First-principles data

ωB97X-D3(BJ) predicts that the CoCl2···SiHCl3 precursor complex on the gas-phase silylation pathway to Co(SiCl3)Cl + HCl (quartet) has an entropy at 298 K and 1 bar relative to the separated reactants of -138.8 J/(mol K), a Co-Cl distance (additional bond between the two reactants) of 2.61 Å, a Co-Cl Mayer bond order (additional bond between the two reactants) of 0.24, a total Hirshfeld charge on the first reactant's atoms of -0.30 e and a net spin population on the first reactant's atoms of 2.92.
ωB97X-D3(BJ) gives the reactant-side complex along the gas-phase abstraction path from YCl3 + CH3 to YCl2 + CH3Cl (doublet) an entropy at 298 K and 1 bar relative to the separated reactants of -100.6 J/(mol K), a Y-C distance (additional bond between the two reactants) of 2.68 Å, a Y-C Mayer bond order (additional bond between the two reactants) of 0.34, a total Hirshfeld charge on the first reactant's atoms of -0.24 e and a net spin population on the first reactant's atoms of 0.15.
ωB97X-D3(BJ) predicts that the pre-reaction complex of the gas-phase protolysis W(CH3O)Br4 + CH3OH → W(CH3O)2Br3 + HBr (doublet) has an entropy at 298 K and 1 bar relative to the separated reactants of -168.6 J/(mol K), a total Hirshfeld charge on the first reactant's atoms of -0.22 e and a net spin population on the first reactant's atoms of 1.00.
ωB97X-D3(BJ) gives the reactant complex of the gas-phase abstraction Mo((CH3)3CN)2Cl2 + SiCl3 → Mo((CH3)3CN)2Cl + SiCl4 (doublet) an entropy at 298 K and 1 bar relative to the separated reactants of -180.8 J/(mol K), a Mo-Si distance (additional bond between the two reactants) of 2.80 Å, a Mo-Si Mayer bond order (additional bond between the two reactants) of 0.36, a N-Si distance (additional bond between the two reactants) of 2.63 Å, a N-Si Mayer bond order (additional bond between the two reactants) of 0.14 and a total Hirshfeld charge on the first reactant's atoms of 0.06 e.
ωB97X-D3(BJ) gives an intermediate of the gas-phase abstraction MoO2Cl2 + GeH3 → MoO2Cl + GeH3Cl (doublet, with both the old and the new bonds) an entropy at 298 K and 1 bar relative to the separated reactants of -139.1 J/(mol K), a total Hirshfeld charge on the first reactant's atoms of -0.29 e and a net spin population on the first reactant's atoms of 0.97.
ωB97X-D3(BJ) predicts that the reactant complex of the gas-phase silylation Ru(CH2CHCH2)2(cod) + Si2H6 → Ru(CH2CHCH2)(SiH3)(cod) + SiH3CH2CHCH2 (singlet; cod: 1,5-cyclooctadiene) has an entropy at 298 K and 1 bar relative to the separated reactants of -164.1 J/(mol K), a Ru-Si distance (additional bond between the two reactants) of 2.42 Å, a Ru-Si Mayer bond order (additional bond between the two reactants) of 0.76 and a total Hirshfeld charge on the first reactant's atoms of 0.31 e.
ωB97X-D3(BJ) predicts that the pre-reaction complex of the gas-phase protolysis NbF2I3 + HI → NbFI4 + HF (singlet) has an entropy at 298 K and 1 bar relative to the separated reactants of -134.8 J/(mol K) and a total Hirshfeld charge on the first reactant's atoms of -0.19 e.
ωB97X-D3(BJ) predicts that the product complex of the gas-phase oxygen transfer IrCp + N2O → IrOCp + N2 (triplet) has an entropy at 298 K and 1 bar relative to the separated reactants of -154.9 J/(mol K), a Ir-N distance (shorter additional bond between the two reactants) of 1.98 Å, a Ir-N Mayer bond order (shorter additional bond between the two reactants) of 0.67, a Ir-N distance (longer additional bond between the two reactants) of 3.08 Å, a Ir-N Mayer bond order (longer additional bond between the two reactants) of 0.13 and a total Hirshfeld charge on the first reactant's atoms of 0.23 e.